According to DFT (r2SCAN), an In atom (bonded to 4 O; 3.51 Å from the defect) at an O vacancy (charge 0; the missing O was bonded to 4 In; nearest metals In at 1.7 Å, In at 1.9 Å, In at 2.4 Å, In at 2.7 Å and In at 3.5 Å) in amorphous In-Ga-Zn oxide (In:Ga:Zn = 4:1:1) (remark: such values missed their lab check, which had only other elements; a learned potential made the glass) has a quadrupole coupling C_Q of ¹¹⁵In of -162 MHz and a field-gradient asymmetry η of 0.71.

According to r²SCAN with semicore states, an In atom (bonded to 6 O at 2.16 to 2.35 Å) in In-Zn-O in the amorphous phase (In:Zn at. ratio 5:1) (quenched structure 2, no defects) (remark: such values missed their lab check, which had only other elements; a learned potential made the glass) has a quadrupole coupling C_Q of ¹¹⁵In of 158 MHz.